We ran DFT (r2SCAN) on the point defect Cu_Ni in Y2PdNiBi2 (space group R3m, No. 160) (1 of 4 replaced) and found that its calculated E_LUMO − E_HOMO is 0.000 eV.
When the point defect v_W⁰ (next to 3 S and 3 Se) in ordered WS1.5Se0.5 (space group Pmn21, No. 31) (24-atom supercell) is calculated with r2SCAN+rVV10, the calculated E_LUMO − E_HOMO is 0.043 eV.
When the point defect As_Si (next to 2 Si and 2 Sn) in ordered Sn0.25Si0.75 (space group P-4m2, No. 115) (1 of 24 replaced) is calculated with DFT-PBEsol, the calculated E_LUMO − E_HOMO is 0.000 eV.
When CsHgSb (space group P63/mmc, No. 194) is calculated with r2SCAN+D3(BJ), the calculated E_LUMO − E_HOMO is 0.000 eV.
When Hg2ZnSeTe2 (space group I-4m2) is calculated with DFT-PBE, the calculated E_LUMO − E_HOMO is 0.000 eV.
When the point defect v_Ga⁰ in ordered Ga0.5Al0.5N (space group P3m1, No. 156) (36-atom supercell) is calculated with DFT-PBE, the calculated E_LUMO − E_HOMO is 0.228 eV.
When the point defect v_Zn⁰ in ZnGeN2 (space group R3m, No. 160) ((0001) biaxial strain ε = -0.8% (indexed on the ordered crystal's axes), 28 atoms per cell) is calculated with revPBE+D3(BJ), the calculated E_LUMO − E_HOMO is 0.000 eV.
When the point defect As_Sb⁰ (site 3 of 3) in AsSb3Se3Te3 (space group Cm, No. 8) (30-atom supercell) is calculated with HSE06@PBE, the calculated E_LUMO − E_HOMO is 0.112 eV.
We ran PBE0 on ReNCl4 (space group I4) and found that its calculated E_LUMO − E_HOMO is 2.492 eV.
We ran PBE0 on the point defect Mg_Sn in ordered Si0.5Ge0.25Sn0.25 (space group P-4m2, No. 115) (biaxial ε_∥ = +2% on (001), 25% Mg) (remark: doubtful: the moment doesn't fit the electron count, so bands are partly filled on this k-mesh) and found that its calculated E_LUMO − E_HOMO is 0.000 eV, its total magnetization of the cell is 1.249 μB and its largest local spin magnetic moment μ_spin is 0.105 μB.
We ran SCAN on InGaPAs (space group P3m1) and found that its calculated E_LUMO − E_HOMO is 0.148 eV.
We ran DFT (LDA) on Hg substituting for Au in AuCuO (space group Cmme) (1 in 8) and found that its calculated E_LUMO − E_HOMO is 0.000 eV.
When the point defect Sn_In (site 4 of 4) in In2GaN3 (space group P3m1, No. 156) (1 of 12 replaced) is calculated with DFT (LDA), the calculated E_LUMO − E_HOMO is 0.000 eV.
We ran optB88-vdW on Li2GaAlGe2 (space group R3m) and found that its calculated E_LUMO − E_HOMO is 0.090 eV.
We ran DFT (r2SCAN) on In substituting for Ge in B20 RuGe (space group P213) (1 in 16) and found that its calculated E_LUMO − E_HOMO is 0.000 eV.
We ran DFT-PBEsol on the point defect Ge_i⁰ in ordered Ge0.25Si0.75 (space group Amm2, No. 38) (32-atom simulation cell, +0.75% equibiaxial strain parallel to (11-20)) and found that its calculated E_LUMO − E_HOMO is 0.000 eV.